Calculated properties

| Formula | Case | Theory | Remark | Binding energy E_b of the zirconium 3d5/2 level with respect to the vacuum level of the surface without adsorbates (calibrated to one measured line) [eV] |
|---|---|---|---|---|
| hydroxylated monoclinic ZrO2(-111), with 4.5 bridging OH per nm² | surface Zr atom (bonded to 6 O; 1.8 Å below the adsorbate-free surface's top heavy atom) beside reacted XeF2 (split into Xe (with no bond to the surface) and 2 × F (on Zr)), coverage 0.75 per nm² | r²SCAN ΔSCF on r²SCAN+rVV10 geometries | its lab check passed, but had no case like this; its calibration, in a metal, may not carry over; other products may be lower; less sure for a transition metal in a compound | 186.10 |